We ran r2SCAN on an N vacancy with added S near the interface of SiO2 on the polar faces of GaN (1.3 Å into the GaN from interface 1, the Ga face, (0001), of GaN against SiO2) (remark: one site in one model; one charge is only metastable; the same calculation in HSE06 missed its lab check) and found that its 0/-1 CTL relative to the GaN VBM is 2.61 eV.